DFT results

compound & space group & system & theory & average DOS within approximately ±0.4 eV of the Fermi level [states/eV per atom] \\
\hline
Ni₂PdHfGe₂ & P4mm, No. 99 & - & DFT-PBE & 0.851 \\
ordered NbAs₀.₅P₀.₅ & Imm2, No. 44 & germanium substituting for arsenic, dopant: Ge, 11.1% & AM05 & 0.310 \\